DFT results

| Crystal | Symmetry | Case | Functional | Result |
|---|---|---|---|---|
| wolframite indium tantalate | #13 | W on the Ta site (W_Ta), at the defect's most favorable μ limit | r2SCAN with HSE06 band edges | formation energy with the Fermi level at midgap -0.95 eV |
| Ac2MgFeO6 | #12 | - | r2SCAN+U shifted to the HSE06 gap | direct absorption coefficient at 589 nm 9.9 per μm |
| Cu2HgGeSe2S2 | Fmm2 | - | r2SCAN | Cu RMS displacement per axis at 298 K 0.135 Å; Hg RMS displacement per axis at 298 K 0.151 Å; Ge RMS displacement per axis at 298 K 0.093 Å; Se RMS displacement per axis at 298 K 0.104 Å; S RMS displacement per axis at 298 K 0.103 Å |
| Y3Ir2 | #148 | 193Ir Mössbauer spectroscopy | r2SCAN | quadrupole splitting ΔEQ of Ir -3.11 mm/s; principal EFG component Vzz at the Ir site -18.1 ×10²¹ V/m²; (Vxx − Vyy)/Vzz at the Ir site 0.84 |